Crystal & Space group & Functional & C11 [GPa] & C12 [GPa] & C13 [GPa] & C22 [GPa] & C23 [GPa] & C33 [GPa] \\
\hline
Ba3In2Sb4 & Pnnm & r2SCAN+rVV10 & 36.4 & 20.1 & 22.0 & 64.6 & 29.6 & 65.7 \\